Computed values

Calculations on monoclinic NiCo$_2$Se$_4$ with r2SCAN yield a mean distance d$_{avg}$ of the 8 nearest atoms from the Ni site of 2.541 Å.
With r2SCAN, we obtain for NiPd3Au2Sn8 [Pm] a mean distance d$_{avg}$ of the 8 nearest atoms from the Ni site of 2.687 Å.